{"compound": "Br2Cl2CsMgRb", "space_group": "I4mm", "method": "LDA (VWN)", "remark": "doubtful: it includes the strain energy of another functional's geometry", "enthalpy of mixing ΔH_mix from the I4mm end members RbCsMgCl4 and RbCsMgBr4 [meV/atom]": -22.93}